Relaxed structures from a DFT study of Re at the (10-11)[1-210] symmetric tilt grain boundary in hcp Ru

They can include metastable forms and reference structures, such as a clean host or a free molecule. Learned potentials proposed many of the starting structures, and made any amorphous part.

A periodic cell (ReRu139), relaxed in r2SCAN with the first 20 atoms held:
140
Lattice="6.7603 -4.8633 0 6.7603 4.8633 0 0 0 28.8611" pbc="T T T"
Ru 6.084 -2.667 0
Ru 8.788 -2.667 0
Ru 2.028 -0.428 0
Ru 4.732 -0.428 0
Ru 7.436 -0.428 0
Ru 10.14 -0.428 0
Ru 12.844 -0.428 0
Ru 4.732 2.196 0
Ru 7.436 2.196 0
Ru 10.14 2.196 0
Ru 7.436 -4.095 1.885
Ru 3.38 0.768 1.885
Ru 6.084 0.768 1.885
Ru 8.788 0.768 1.885
Ru 11.492 0.768 1.885
Ru 7.436 -4.095 26.977
Ru 3.38 0.768 26.977
Ru 6.084 0.768 26.977
Ru 8.788 0.768 26.977
Ru 11.492 0.768 26.977
Ru 4.73 -1.518 2.277
Ru 7.435 -1.518 2.277
Ru 10.139 -1.518 2.277
Ru 6.082 3.345 2.277
Ru 8.786 3.345 2.277
Ru 6.083 -3.008 3.974
Ru 8.788 -3.008 3.974
Ru 4.731 1.855 3.974
Ru 7.435 1.855 3.974
Ru 10.139 1.855 3.974
Ru 0.675 -0.391 4.296
Ru 3.379 -0.391 4.296
Ru 6.083 -0.392 4.296
Ru 8.787 -0.391 4.296
Ru 11.491 -0.391 4.296
Ru 4.732 -1.88 6.015
Ru 7.434 -1.88 6.016
Ru 10.139 -1.88 6.016
Ru 6.083 2.983 6.015
Ru 8.787 2.984 6.016
Ru 6.082 -4.123 6.361
Ru 2.025 0.742 6.362
Ru 4.729 0.741 6.362
Ru 7.434 0.741 6.362
Ru 10.138 0.742 6.362
Ru 3.377 -0.752 8.067
Ru 6.082 -0.753 8.066
Ru 8.788 -0.752 8.067
Ru 11.491 -0.754 8.066
Ru 7.434 4.109 8.066
Ru 4.729 -2.996 8.412
Ru 7.434 -2.997 8.412
Ru 3.378 1.869 8.41
Ru 6.081 1.869 8.411
Ru 8.785 1.868 8.41
Ru 2.029 0.378 10.128
Ru 4.73 0.381 10.128
Ru 7.433 0.381 10.128
Ru 10.134 0.378 10.128
Ru 12.842 0.378 10.134
Ru 3.38 -1.869 10.454
Ru 6.081 -1.868 10.454
Ru 8.782 -1.869 10.454
Ru 4.728 2.996 10.455
Ru 7.434 2.996 10.455
Ru 4.734 -3.359 12.153
Ru 7.429 -3.359 12.154
Ru 3.377 1.508 12.153
Ru 6.082 1.498 12.153
Ru 8.787 1.508 12.153
Ru 2.024 -0.78 12.541
Ru 4.723 -0.786 12.544
Ru 7.437 -0.785 12.544
Ru 10.136 -0.78 12.541
Ru 6.08 4.082 12.543
Ru 3.381 -2.203 14.431
Re 6.081 -2.21 14.43
Ru 8.78 -2.204 14.431
Ru 0.672 0.409 14.43
Ru 3.375 0.416 14.43
Ru 6.08 0.416 14.43
Ru 8.786 0.416 14.43
Ru 11.489 0.41 14.43
Ru 4.74 2.65 14.431
Ru 7.421 2.65 14.431
Ru 2.024 -0.78 16.32
Ru 4.722 -0.786 16.317
Ru 7.436 -0.786 16.317
Ru 10.135 -0.78 16.32
Ru 6.079 4.081 16.318
Ru 4.734 -3.359 16.708
Ru 7.429 -3.359 16.707
Ru 3.376 1.508 16.707
Ru 6.081 1.498 16.708
Ru 8.786 1.508 16.708
Ru 3.38 -1.869 18.407
Ru 6.081 -1.868 18.407
Ru 8.782 -1.869 18.407
Ru 4.728 2.996 18.406
Ru 7.433 2.996 18.406
Ru 2.028 0.378 18.732
Ru 4.73 0.38 18.733
Ru 7.432 0.381 18.733
Ru 10.133 0.378 18.732
Ru 12.841 0.377 18.727
Ru 4.728 -2.998 20.449
Ru 7.433 -2.998 20.449
Ru 6.081 1.867 20.45
Ru 3.377 1.867 20.451
Ru 8.785 1.867 20.451
Ru 3.377 -0.753 20.795
Ru 6.082 -0.754 20.796
Ru 8.787 -0.753 20.795
Ru 11.49 -0.755 20.796
Ru 7.434 4.108 20.796
Ru 6.082 -4.122 22.5
Ru 2.026 0.742 22.499
Ru 4.729 0.741 22.499
Ru 7.434 0.741 22.499
Ru 10.138 0.742 22.499
Ru 4.732 -1.879 22.846
Ru 7.434 -1.879 22.846
Ru 10.139 -1.879 22.846
Ru 6.083 2.984 22.847
Ru 8.787 2.985 22.846
Ru 0.675 -0.391 24.566
Ru 3.379 -0.391 24.566
Ru 6.083 -0.391 24.566
Ru 8.787 -0.391 24.566
Ru 11.491 -0.391 24.566
Ru 6.083 -3.008 24.887
Ru 8.787 -3.009 24.887
Ru 4.731 1.854 24.887
Ru 7.435 1.855 24.887
Ru 10.139 1.855 24.887
Ru 4.73 -1.519 26.585
Ru 7.435 -1.519 26.585
Ru 10.139 -1.519 26.585
Ru 6.082 3.344 26.585
Ru 8.786 3.344 26.585

A periodic cell (ReRu139), relaxed in r2SCAN with the first 20 atoms held:
140
Lattice="6.7603 -4.8633 0 6.7603 4.8633 0 0 0 28.8611" pbc="T T T"
Ru 6.084 -2.667 0
Ru 8.788 -2.667 0
Ru 2.028 -0.428 0
Ru 4.732 -0.428 0
Ru 7.436 -0.428 0
Ru 10.14 -0.428 0
Ru 12.844 -0.428 0
Ru 4.732 2.196 0
Ru 7.436 2.196 0
Ru 10.14 2.196 0
Ru 7.436 -4.095 1.885
Ru 3.38 0.768 1.885
Ru 6.084 0.768 1.885
Ru 8.788 0.768 1.885
Ru 11.492 0.768 1.885
Ru 7.436 -4.095 26.977
Ru 3.38 0.768 26.977
Ru 6.084 0.768 26.977
Ru 8.788 0.768 26.977
Ru 11.492 0.768 26.977
Ru 4.73 -1.518 2.277
Ru 7.434 -1.518 2.277
Ru 10.139 -1.518 2.277
Ru 6.082 3.345 2.277
Ru 8.786 3.345 2.277
Ru 6.083 -3.008 3.974
Ru 8.787 -3.008 3.974
Ru 4.731 1.855 3.975
Ru 7.435 1.854 3.974
Ru 10.139 1.855 3.975
Ru 0.675 -0.391 4.295
Ru 3.379 -0.391 4.296
Ru 6.084 -0.391 4.296
Ru 8.786 -0.392 4.296
Ru 11.491 -0.391 4.296
Ru 4.731 -1.88 6.014
Ru 7.435 -1.879 6.017
Ru 10.138 -1.88 6.014
Ru 6.083 2.984 6.014
Ru 8.787 2.984 6.014
Ru 6.082 -4.123 6.362
Ru 2.026 0.74 6.362
Ru 4.728 0.742 6.362
Ru 7.434 0.742 6.361
Ru 10.139 0.741 6.362
Ru 3.378 -0.754 8.065
Ru 6.083 -0.754 8.066
Ru 8.786 -0.754 8.066
Ru 11.491 -0.754 8.064
Ru 7.434 4.109 8.068
Ru 4.727 -2.998 8.408
Ru 7.433 -2.999 8.412
Ru 3.38 1.865 8.408
Ru 6.08 1.87 8.41
Ru 8.787 1.87 8.41
Ru 2.024 0.378 10.132
Ru 4.729 0.381 10.131
Ru 7.434 0.376 10.133
Ru 10.137 0.381 10.13
Ru 12.843 0.377 10.132
Ru 3.38 -1.867 10.449
Ru 4.726 2.997 10.449
Ru 6.075 -1.868 10.457
Ru 8.79 -1.868 10.457
Ru 7.433 2.99 10.457
Ru 4.727 -3.362 12.152
Ru 7.434 -3.353 12.158
Ru 3.381 1.502 12.152
Ru 6.076 1.503 12.156
Ru 8.792 1.503 12.156
Ru 2.016 -0.78 12.547
Ru 4.727 -0.784 12.537
Re 7.432 -0.783 12.539
Ru 10.137 -0.784 12.537
Ru 6.088 4.084 12.547
Ru 3.376 -2.208 14.428
Ru 6.087 -2.209 14.426
Ru 8.779 -2.208 14.426
Ru 0.672 0.408 14.434
Ru 3.377 0.414 14.43
Ru 6.08 0.416 14.439
Ru 8.785 0.416 14.439
Ru 11.488 0.414 14.43
Ru 4.729 2.655 14.428
Ru 7.433 2.654 14.437
Ru 2.024 -0.78 16.32
Ru 4.727 -0.781 16.32
Ru 7.431 -0.781 16.32
Ru 10.136 -0.781 16.32
Ru 6.079 4.083 16.32
Ru 4.726 -3.359 16.712
Ru 7.433 -3.358 16.707
Ru 3.38 1.504 16.712
Ru 6.082 1.507 16.715
Ru 8.784 1.507 16.716
Ru 3.377 -1.868 18.41
Ru 6.08 -1.869 18.408
Ru 8.786 -1.869 18.408
Ru 4.728 2.996 18.41
Ru 7.433 2.995 18.409
Ru 2.024 0.377 18.731
Ru 4.728 0.379 18.729
Ru 7.433 0.377 18.731
Ru 10.138 0.379 18.729
Ru 12.841 0.377 18.731
Ru 4.729 -2.997 20.451
Ru 7.433 -2.998 20.45
Ru 3.376 1.866 20.451
Ru 6.08 1.865 20.45
Ru 8.785 1.865 20.45
Ru 3.378 -0.755 20.797
Ru 6.082 -0.755 20.797
Ru 8.785 -0.755 20.797
Ru 11.49 -0.755 20.797
Ru 7.434 4.108 20.797
Ru 6.082 -4.122 22.5
Ru 2.026 0.741 22.5
Ru 4.73 0.741 22.5
Ru 7.434 0.741 22.5
Ru 10.138 0.741 22.5
Ru 4.731 -1.879 22.847
Ru 7.435 -1.879 22.846
Ru 10.139 -1.879 22.847
Ru 6.083 2.984 22.847
Ru 8.787 2.984 22.847
Ru 0.675 -0.391 24.567
Ru 3.379 -0.391 24.566
Ru 6.083 -0.391 24.566
Ru 8.787 -0.391 24.566
Ru 11.491 -0.391 24.566
Ru 6.083 -3.009 24.888
Ru 8.787 -3.009 24.888
Ru 4.731 1.854 24.887
Ru 7.435 1.855 24.888
Ru 10.139 1.854 24.887
Ru 4.731 -1.519 26.585
Ru 7.435 -1.519 26.585
Ru 10.139 -1.519 26.585
Ru 6.083 3.344 26.585
Ru 8.787 3.344 26.585

A periodic cell (ReRu139), relaxed in r2SCAN with the first 20 atoms held:
140
Lattice="6.7603 -4.8633 0 6.7603 4.8633 0 0 0 28.8611" pbc="T T T"
Ru 6.084 -2.667 0
Ru 8.788 -2.667 0
Ru 2.028 -0.428 0
Ru 4.732 -0.428 0
Ru 7.436 -0.428 0
Ru 10.14 -0.428 0
Ru 12.844 -0.428 0
Ru 4.732 2.196 0
Ru 7.436 2.196 0
Ru 10.14 2.196 0
Ru 7.436 -4.095 1.885
Ru 3.38 0.768 1.885
Ru 6.084 0.768 1.885
Ru 8.788 0.768 1.885
Ru 11.492 0.768 1.885
Ru 7.436 -4.095 26.977
Ru 3.38 0.768 26.977
Ru 6.084 0.768 26.977
Ru 8.788 0.768 26.977
Ru 11.492 0.768 26.977
Ru 4.73 -1.518 2.277
Ru 7.435 -1.518 2.277
Ru 10.139 -1.518 2.277
Ru 6.082 3.345 2.277
Ru 8.787 3.345 2.277
Ru 6.084 -3.008 3.973
Ru 8.786 -3.008 3.973
Ru 4.731 1.855 3.975
Ru 7.435 1.855 3.974
Ru 10.14 1.855 3.975
Ru 0.675 -0.391 4.295
Ru 3.379 -0.39 4.295
Ru 6.082 -0.392 4.296
Ru 8.788 -0.392 4.296
Ru 11.491 -0.39 4.295
Ru 4.729 -1.878 6.017
Ru 7.435 -1.878 6.015
Ru 10.141 -1.878 6.017
Ru 6.083 2.982 6.014
Ru 8.786 2.982 6.014
Ru 6.081 -4.122 6.362
Ru 2.026 0.741 6.362
Ru 4.73 0.742 6.36
Ru 7.434 0.742 6.362
Ru 10.137 0.742 6.36
Ru 3.383 -0.755 8.063
Ru 6.085 -0.751 8.061
Ru 8.784 -0.751 8.061
Ru 11.486 -0.755 8.063
Ru 7.435 4.111 8.069
Ru 4.732 -2.996 8.41
Ru 7.433 -2.995 8.412
Ru 3.374 1.867 8.41
Ru 6.081 1.868 8.412
Ru 8.786 1.868 8.412
Ru 2.02 0.374 10.129
Ru 4.727 0.384 10.133
Ru 7.433 0.375 10.134
Ru 10.14 0.384 10.133
Ru 12.847 0.374 10.128
Ru 3.377 -1.867 10.456
Ru 6.077 -1.869 10.456
Ru 8.789 -1.869 10.456
Ru 4.729 2.996 10.456
Ru 7.433 2.992 10.453
Ru 4.731 -3.354 12.164
Re 7.434 -3.355 12.164
Ru 3.376 1.509 12.164
Ru 6.087 1.504 12.151
Ru 8.781 1.504 12.151
Ru 2.033 -0.78 12.542
Ru 4.727 -0.773 12.543
Ru 7.432 -0.784 12.55
Ru 10.138 -0.773 12.543
Ru 6.072 4.083 12.542
Ru 3.382 -2.215 14.441
Ru 6.076 -2.212 14.425
Ru 8.79 -2.212 14.424
Ru 0.672 0.411 14.437
Ru 3.374 0.405 14.436
Ru 6.081 0.414 14.433
Ru 8.785 0.414 14.433
Ru 11.492 0.405 14.436
Ru 4.724 2.648 14.441
Ru 7.433 2.66 14.421
Ru 2.026 -0.785 16.328
Ru 4.728 -0.779 16.322
Ru 7.432 -0.779 16.318
Ru 10.136 -0.779 16.322
Ru 6.077 4.079 16.328
Ru 4.729 -3.358 16.709
Ru 7.433 -3.356 16.709
Ru 3.377 1.505 16.709
Ru 6.082 1.504 16.71
Ru 8.785 1.504 16.71
Ru 3.376 -1.868 18.408
Ru 6.081 -1.868 18.409
Ru 8.785 -1.868 18.409
Ru 4.73 2.995 18.408
Ru 7.433 2.994 18.41
Ru 2.024 0.378 18.731
Ru 4.729 0.379 18.731
Ru 7.433 0.377 18.731
Ru 10.137 0.379 18.731
Ru 12.842 0.378 18.731
Ru 4.729 -2.998 20.45
Ru 7.433 -2.997 20.451
Ru 3.376 1.865 20.45
Ru 6.08 1.865 20.451
Ru 8.785 1.865 20.451
Ru 3.378 -0.755 20.796
Ru 6.082 -0.755 20.796
Ru 8.786 -0.755 20.796
Ru 11.49 -0.755 20.796
Ru 7.434 4.109 20.797
Ru 6.082 -4.122 22.5
Ru 2.026 0.741 22.5
Ru 4.73 0.741 22.5
Ru 7.434 0.741 22.5
Ru 10.138 0.741 22.5
Ru 4.731 -1.879 22.846
Ru 7.435 -1.879 22.847
Ru 10.139 -1.879 22.847
Ru 6.083 2.984 22.847
Ru 8.787 2.984 22.847
Ru 0.675 -0.391 24.566
Ru 3.379 -0.392 24.566
Ru 6.083 -0.391 24.566
Ru 8.787 -0.391 24.566
Ru 11.491 -0.392 24.566
Ru 6.083 -3.009 24.887
Ru 8.787 -3.009 24.887
Ru 4.731 1.854 24.888
Ru 7.435 1.854 24.887
Ru 10.139 1.854 24.888
Ru 4.731 -1.52 26.585
Ru 7.435 -1.519 26.585
Ru 10.139 -1.519 26.585
Ru 6.083 3.344 26.585
Ru 8.787 3.344 26.585

A periodic cell (ReRu139), relaxed in r2SCAN with the first 20 atoms held:
140
Lattice="6.7603 -4.8633 0 6.7603 4.8633 0 0 0 28.8611" pbc="T T T"
Ru 6.084 -2.667 0
Ru 8.788 -2.667 0
Ru 2.028 -0.428 0
Ru 4.732 -0.428 0
Ru 7.436 -0.428 0
Ru 10.14 -0.428 0
Ru 12.844 -0.428 0
Ru 4.732 2.196 0
Ru 7.436 2.196 0
Ru 10.14 2.196 0
Ru 7.436 -4.095 1.885
Ru 3.38 0.768 1.885
Ru 6.084 0.768 1.885
Ru 8.788 0.768 1.885
Ru 11.492 0.768 1.885
Ru 7.436 -4.095 26.977
Ru 3.38 0.768 26.977
Ru 6.084 0.768 26.977
Ru 8.788 0.768 26.977
Ru 11.492 0.768 26.977
Ru 4.73 -1.518 2.277
Ru 7.434 -1.518 2.277
Ru 10.139 -1.518 2.277
Ru 6.082 3.345 2.276
Ru 8.786 3.345 2.276
Ru 6.083 -3.009 3.973
Ru 8.788 -3.009 3.973
Ru 4.731 1.855 3.974
Ru 7.435 1.855 3.973
Ru 10.139 1.855 3.974
Ru 0.675 -0.391 4.296
Ru 3.379 -0.391 4.296
Ru 6.083 -0.392 4.295
Ru 8.787 -0.392 4.295
Ru 11.491 -0.391 4.296
Ru 4.731 -1.88 6.016
Ru 7.435 -1.881 6.015
Ru 10.139 -1.88 6.016
Ru 6.083 2.984 6.014
Ru 8.787 2.983 6.015
Ru 6.083 -4.123 6.36
Ru 2.025 0.74 6.36
Ru 4.73 0.741 6.361
Ru 7.434 0.741 6.36
Ru 10.138 0.741 6.361
Ru 3.377 -0.753 8.063
Ru 6.083 -0.753 8.063
Ru 8.787 -0.753 8.063
Ru 11.492 -0.753 8.063
Ru 7.434 4.11 8.067
Ru 4.728 -2.995 8.411
Ru 7.433 -2.994 8.411
Ru 3.379 1.868 8.411
Ru 6.081 1.866 8.41
Ru 8.786 1.866 8.41
Ru 2.025 0.379 10.131
Ru 4.73 0.378 10.127
Ru 7.433 0.378 10.131
Ru 10.137 0.378 10.127
Ru 12.842 0.379 10.131
Ru 3.379 -1.872 10.449
Ru 4.727 2.991 10.449
Ru 6.078 -1.863 10.45
Ru 8.788 -1.863 10.45
Ru 7.433 2.994 10.456
Ru 4.727 -3.36 12.15
Ru 7.434 -3.363 12.155
Ru 3.38 1.503 12.15
Ru 6.081 1.503 12.154
Ru 8.786 1.504 12.154
Ru 2.034 -0.784 12.541
Ru 4.729 -0.783 12.54
Ru 7.432 -0.781 12.541
Ru 10.135 -0.783 12.54
Ru 6.07 4.079 12.541
Ru 3.376 -2.21 14.431
Ru 6.077 -2.218 14.431
Ru 8.789 -2.218 14.431
Re 0.673 0.417 14.43
Ru 3.383 0.41 14.43
Ru 6.086 0.41 14.43
Ru 8.778 0.41 14.43
Ru 11.481 0.409 14.43
Ru 7.433 2.649 14.431
Ru 4.729 2.653 14.431
Ru 2.033 -0.784 16.32
Ru 4.728 -0.783 16.322
Ru 7.432 -0.781 16.32
Ru 10.134 -0.783 16.322
Ru 6.069 4.079 16.32
Ru 4.726 -3.36 16.71
Ru 7.433 -3.362 16.706
Ru 3.379 1.504 16.71
Ru 6.081 1.504 16.707
Ru 8.785 1.504 16.706
Ru 3.378 -1.872 18.412
Ru 6.078 -1.863 18.411
Ru 8.788 -1.863 18.411
Ru 4.727 2.991 18.412
Ru 7.433 2.994 18.405
Ru 2.024 0.378 18.73
Ru 4.729 0.377 18.733
Ru 7.433 0.378 18.73
Ru 10.136 0.377 18.733
Ru 12.841 0.378 18.73
Ru 4.727 -2.996 20.45
Ru 3.378 1.867 20.45
Ru 7.433 -2.995 20.451
Ru 6.08 1.864 20.451
Ru 8.785 1.864 20.451
Ru 3.377 -0.754 20.798
Ru 6.082 -0.754 20.799
Ru 8.786 -0.754 20.799
Ru 11.491 -0.754 20.798
Ru 7.434 4.109 20.794
Ru 6.083 -4.122 22.501
Ru 2.025 0.741 22.501
Ru 4.73 0.741 22.5
Ru 7.434 0.741 22.501
Ru 10.138 0.741 22.5
Ru 4.731 -1.879 22.846
Ru 7.435 -1.88 22.846
Ru 10.139 -1.879 22.846
Ru 6.083 2.984 22.847
Ru 8.787 2.984 22.847
Ru 0.675 -0.391 24.566
Ru 3.379 -0.391 24.566
Ru 6.083 -0.392 24.567
Ru 8.787 -0.392 24.567
Ru 11.491 -0.391 24.566
Ru 6.083 -3.009 24.888
Ru 8.787 -3.009 24.888
Ru 4.731 1.855 24.888
Ru 7.435 1.855 24.888
Ru 10.139 1.855 24.887
Ru 4.73 -1.519 26.585
Ru 7.435 -1.519 26.585
Ru 10.139 -1.519 26.585
Ru 6.083 3.344 26.585
Ru 8.787 3.344 26.585
